First-principles data

[PBE0-D3(BJ)//ωB97X-D3(BJ)] the gas-phase dissociative electron attachment e⁻ + MoF3Cl3 → MoF2Cl3⁻ + F (remark: not checked against measurements): 0 K thermochemical threshold energy = -0.95 eV
[PBE0-D3(BJ)//ωB97X-D3(BJ)] electron-induced heterolytic cleavage LuOF → LuF⁺ + O⁻ in the gas phase (remark: not checked against measurements): 0 K thermochemical threshold energy = 10.77 eV
[r²SCAN+rVV10] SiCl4 adsorbate on the clean (111) surface of gold, coverage 0.86 per nm², intact (remark: the real surface's reconstruction is left out): closest nonbonded contact between adsorbate Cl and surface Au = 3.30 Å, largest change in silicon-chlorine bond length on adsorption = 0.004 Å
[r²SCAN+rVV10] Y2Si2O7 in non-crystalline form, reaction Si-O + H2O → Si-OH + H-O of one molecule with one Si-O bond, at one 1.57 Å bond picked for a low transition state, with the attacked Si bonded to 4 O, and the leaving O to 1 Si and 1 Y at an angle of 139° to the bond, with the molecule beside it, before it reacts (remark: a learned potential made the glass; other bonds change too): interatomic distance from the attacked Si center to the leaving-group O = 1.57 Å, r(Si_attacked–O_molecule) = 3.35 Å, internuclear distance r from the transferred H to the O of the attacking molecule = 1.02 Å, distance d(O–H) between the leaving and transferred atoms = 3.37 Å
[RPBE] host Hf-O bond close to the interface of an amorphous HfO2 film on amorphous InGaZn4O7, 1.7 Å into the amorphous HfO2 from interface 2, total charge 0, reaction: among the atoms of Hf-O + HF, a step that breaks In-F, Zn-F, Hf-O, Hf-O and O-H and forms Zn-O, O-H, Hf-F and Hf-F (remark: one path at one site in one model; may include a change elsewhere in the stack; not checked against measurements): energy of the reaction-path starting point relative to the neutral site and HF at infinite separation = 0.33 eV, ΔE_FS vs. neutral site + HF(g) = 1.44 eV
[PBE0-D3(BJ) on r²SCAN+rVV10 geometries] densified amorphous SiO2, reaction Si-O + H2O → Si-OH + H-O of one molecule with one Si-O bond, at one 1.62 Å bond picked as typical, with the attacked Si bonded to 4 O, and the leaving O to 2 Si at an angle of 137° to the bond (remark: not checked against measurements; the glass is a bond-switching model; other bonds change too): pre-reactive complex energy relative to the separated reactants (free molecule and empty glass) = -0.35 eV
[BEEF-vdW on rev-vdW-DF2 geometries] bare W(110), ordered monolayer of the alcohol C12H26O (R-OH → RO* + ½ H2, R = dodecyl) (remark: not checked against measurements; a small difference, which magnifies errors): reaction energy per additional molecule as coverage goes from 3.54 to 4.04 nm⁻² (negative if favourable) = -1.9 eV, reaction energy per additional molecule as coverage goes from 4.04 to 4.72 nm⁻² (negative if favourable) = -1.8 eV
[HSE06] diamond cubic silicon, Ni substitutional, in its lowest form at each charge (remark: the spin is unsure): CTL (0/-1) referenced to the valence band edge, cell volume changed hydrostatically by -1.5% = 0.639 eV, CTL (0/-1) referenced to the valence band edge, cell volume changed hydrostatically by +1.5% = 0.620 eV, ε(0/-1) − E_VBM at -2% (001) biaxial strain, lowest-energy orientation = 0.732 eV, ε(0/-1) − E_VBM at +2% (001) biaxial strain, lowest-energy orientation = 0.380 eV, CTL (0/-1) from the valence band edge at -1% strain, [110] uniaxial loading, most favourable orientation = 0.589 eV, CTL (0/-1) from the valence band edge at +1% strain, [110] uniaxial loading, most favourable orientation = 0.582 eV
[ωB97X-D3(BJ)] gaseous C2H5Br, name: bromoethane: shortest bond distance r(C–H) = 1.088 Å, largest bond distance r(C–H) = 1.094 Å, r(C-C) = 1.514 Å, bond distance d(C–Br) = 1.945 Å
[RPBE on rescaled PBEsol geometries] TiN (space group Fm-3m), step along [010] on the (100) surface, unreconstructed, one layer high (remark: not checked against measurements; fitted to a few narrow terraces): step-step repulsion strength A (energy per length A/w² at step spacing w) = 963 meV Å
[RPBE ΔSCF on r²SCAN+rVV10 geometries] bare RuAl (110) substrate, surface Ru atom (bonded to 6 Al and 4 Ru, and to 2 C of the adsorbate; 0.2 Å above the adsorbate-free surface's top heavy atom; one of 2 alike) beside intact adsorbed aniline, coverage 1.00 per nm² (remark: its lab check passed, but had no case like this; its calibration, in a metal, may not carry over): Ru 3d5/2 core-level binding energy relative to E_F (calibrated against one experimental peak) = 278.91 eV
[LAK on r²SCAN geometries] amorphous indium gallium zinc oxide with an atomic ratio of In:Ga:Zn = 5:1:3, In atom (bonded to 5 O at 2.07 to 2.17 Å) (the higher in coupling of 2 such), defect-free, quenched sample 4 (remark: such values missed their lab check, which had only other elements; a learned potential made the glass): ¹¹⁵In NMR quadrupolar coupling parameter C_Q = 265 MHz